Calculated properties

compound; space group; functional; remark; energy of mixing ΔE_mix (reference states: Pb₂Sn₂S₃Te and Pb₂Sn₂Se₃Te, both in space group Pmm2) [meV per atom]
Pb4 S5 Se1 Sn4 Te2; Fmm2; DFT (PBEsol); doubtful: the cell and its end members may not have kept one structure; 7.762
Pb2Sn2Se2STe; Pmm2; BEEF-vdW; -; -2.607